Computed values

## PtNiSi₂ in Pmc2₁, sheared by +3% between the [100] and [010] axes
PET-OMAD-S (machine-learned potential) results
strain energy: 3.725 meV/atom
shearing stress: 2.990 GPa

## trigonal Se in P3221, -0.8% uniaxial strain along [11-20]
PBE+D3(BJ) results
strain energy: 0.132 meV/atom
tension-positive uniaxial stress: -0.201 GPa

## CuPt-ordered InP₀.₅As₀.₅, +0.5% uniaxial deformation along [0001]
r²SCAN results
strain energy: 0.213 meV/atom
tension-positive uniaxial stress: 0.513 GPa

## ordered WSe₁.₇₅Te₀.₂₅ in Pm, +1.6% isotropic strain within the (001) plane
r²SCAN+D3(BJ) results
strain energy: 7.309 meV/atom
half-trace of the in-plane stress tensor (compression negative): 3.439 GPa

## ordered Zr₀.₅Ti₀.₅Se₂ in I-4m2, +1.5% isotropic strain within the (001) plane
LDA results
strain energy: 6.141 meV/atom
half-trace of the in-plane stress tensor (compression negative): 2.912 GPa

## MnFe₂ in Fmmm, -1.5% isotropic strain within the (001) plane
MEAM (force field) results
strain energy: 5.635 meV/atom
half-trace of the in-plane stress tensor (compression negative): -5.226 GPa

## ordered Sn₁.₅Ge₀.₅SiN₄ in Pm, -1% isotropic strain within the (001) plane
PBE results
strain energy: 2.138 meV/atom
half-trace of the in-plane stress tensor (compression negative): -2.340 GPa

## ordered NbW₀.₅Mo₁.₅ in Cmm2, (001)-plane biaxial strain: -3%, cell clamped out of plane
SevenNet-l3i5 (machine-learned potential) results
strain energy: 52.23 meV/atom
half-trace of the in-plane stress tensor (compression negative): -18.17 GPa

## Cd₅HgS₃Te₃ in P3m1, -1% isotropic strain within the (11-20) plane
PBE results
strain energy: 1.290 meV/atom
half-trace of the in-plane stress tensor (compression negative): -0.590 GPa

## B4 zinc monoxide, -1.5% uniaxial deformation along [11-20]
PBEsol results
strain energy: 0.928 meV/atom
tension-positive uniaxial stress: -1.736 GPa

## ordered W₀.₇₅Mo₀.₂₅S₀.₅Se₁.₅ in Pm, [010] axis strained by +4.5%, remaining dimensions unchanged
MACE-MPA-0+D3(BJ) (machine-learned potential) results
strain energy: 24.01 meV/atom
tension-positive uniaxial stress: 7.928 GPa

## ZrTi₅N₆ in C2/m, +1% isotropic strain within the (001) plane
SevenNet-l3i5 (machine-learned potential) results
strain energy: 2.988 meV/atom
half-trace of the in-plane stress tensor (compression negative): 4.725 GPa